DFT results

r²SCAN+rVV10 gives the reaction Si-H + H2O → Si-OH + H2 of one molecule with one Si-H bond in silicon-rich a-SiN:H ([H] = 13 at.%, cell composition Si₅₂N₅₆H₁₆) (at one 1.49 Å bond picked for a low transition state, with the attacked Si bonded to 1 H, 2 N and 1 Si, and the leaving H to 1 Si, in the product) (remark: the glass is a bond-switching model) a net charge on the attacked Si by Bader partitioning of 2.43 e and a Bader charge of the molecule-derived O of -1.42 e.

LAK on r²SCAN geometries gives a Zn atom (bonded to 4 O and 2 H; to 4 O without the defect; 1.79 Å from the defect) at an O vacancy holding two H (charge 0; as two H on metals; the missing O was bonded to 2 Ga and 1 Zn; nearest metals Zn at 1.9 Å, Ga at 1.9 Å, Ga at 2.1 Å, Ga at 3.0 Å and Ga at 3.1 Å) in amorphous indium gallium zinc oxide with an atomic ratio of In:Ga:Zn = 1:1:4 (remark: such values missed their lab check; a learned potential made the glass; includes a lasting rearrangement of the glass) a zinc-67 quadrupolar coupling C_Q of 11.2 MHz.

rev-vdW-DF2//r²SCAN+rVV10 gives the reaction [C5H7O2]* + MoO2Cl2 → Cl* + [C5H7O2]MoO2Cl* at a full inhibitor layer of acetylacetone (enol) (bound by Hacac + OH* → C5H7O2* + H2O; 0.7 per nm²) on methyl-terminated amorphous SiO₂ with residual OH (2.8 Si-CH₃ and 1.4 OH per nm²), a model of SiOCH (1.45 nm² cell) (remark: not checked against measurements; from a constrained structure, not a true saddle; one patch of a glass that a learned potential made; the slab may have a lower form) a ΔETS (vs. separated reactants) of 1.69 eV and an energy barrier with respect to the adsorbed state of 2.09 eV.

r2SCAN gives an H atom (neighbours Ga at 1.62 Å (which has 3 O), Zn at 1.79 Å (3 O); nearest O at 2.75 and 2.77 Å; H at 1.86 Å) at an O vacancy holding two H (charge +2; as one H on metal and a hydroxyl; the missing O was bonded to 2 Ga and 1 Zn; nearest metals Ga at 1.4 Å, Zn at 1.9 Å, Ga at 2.3 Å, Zn at 3.6 Å and Zn at 3.6 Å) in amorphous gallium-zinc oxide (1:5 Ga:Zn) (remark: such values missed their lab check, which had only other elements; a learned potential made the glass; includes a lasting rearrangement of the glass) a ²H QCC (C_Q) of 0.072 MHz and a quadrupolar asymmetry of 0.36.

r2SCAN predicts that an isolated [001] wire in vacuum, 0.96 nm in diameter, of CuAl₂ (copper dialuminide) (space group I4/mcm, No. 140) (24 atoms per repeat, as Al16Cu8) (remark: this method missed its lab check on elements' work functions; partly reconstructed from the ideal cut) has a work function of 4.38 eV.

PBEsol predicts that the band of the Mo-O stretch of O bonded to Mo (one mode per cell) at the reacting site after the step MoO2Cl2 → MoO2Cl* + Cl* on clean Si(100)-p(2×2) with buckled dimers (1.2 nm² cell) (remark: not checked against measurements; the product may have lower forms) has an IIR per cell (E ⊥ surface) of 70 km/mol.

PBEsol + non-self-consistent spin-orbit coupling on rescaled r²SCAN geometries predicts that a free-standing (0001) slab, 0.72 nm thick, of TaN (tantalum nitride) (space group P-6m2, No. 187) (5 atomic layers, both faces Ta-terminated, with 6.7 O atoms/nm² adsorbed in an ordered layer on the top face, 300 K, current along [11-20]) (remark: not checked against measurements; a slightly lower magnetic state may exist; for the clean film: functionals differ widely on its moments) has a fraction of the adsorbate-free film's ballistic conductance along the same lattice direction of 0.913.

RPBE//rev-vdW-DF2 predicts that the reaction Ru(CH2CHCHCH)(PhEt)* → Ru(PhEt)* + CH2CHCHCH* on Ru(0001) (PhEt: ethylbenzene) (remark: this method puts whole depositions too far uphill) has a reaction energy with each species adsorbed separately of -0.44 eV.

RPBE//rev-vdW-DF2 predicts that the elementary step Al(C₂H₅)₂Cl* → Al(C₂H₅)Cl* + C₂H₅* on Al-terminated γ-phase TiAl(110) has an ETS − EIS, with the adsorbed reactant as initial state of 0.09 eV and a transition-state energy referenced to the vapor-phase reactant of -0.36 eV.

r2SCAN predicts that an O atom (bonded to 2 Ga and 1 Zn; 2.17 Å from the defect) at an O vacancy (charge +2; the missing O was bonded to 2 Ga and 1 Zn; nearest metals Zn at 1.9 Å, Ga at 2.2 Å, Zn at 2.5 Å, Zn at 2.6 Å and Ga at 2.9 Å) in amorphous indium gallium zinc oxide with an atomic ratio of In:Ga:Zn = 1:1:2 (remark: not checked against measurements; a learned potential made the glass; includes a lasting rearrangement of the glass; without the cell's charged background, about 0.2 eV higher per unit of positive charge; with the core hole its sign may differ) has an initial-state O 1s binding energy relative to the average for oxygen in the defect-free film of -0.10 eV and an initial-state ΔBE(O 1s) vs. the same atom without the defect of 0.62 eV.

ωB97M-V//ωB97X-D3(BJ) gives the gas-phase dissociation MoCp(allyl)(CO)⁺ → Mo(allyl)(CO) + Cp⁺ (remark: not checked against measurements; a ground state's spin is unsure) an E_diss at 0 K of 6.71 eV.

RPBE//rev-vdW-DF2 gives MoCp(CO)2(NO) adsorbed on Mo(110) precovered with 1.7 (Cp) per nm² (1.75 nm² cell) (remark: the same calculation in rev-vdW-DF2 missed its lab check on clean surfaces; an adsorbed state may be short-lived; it may split as it lands) a surface binding energy of the adsorbate, Eb (negative if bound) of -3.28 eV.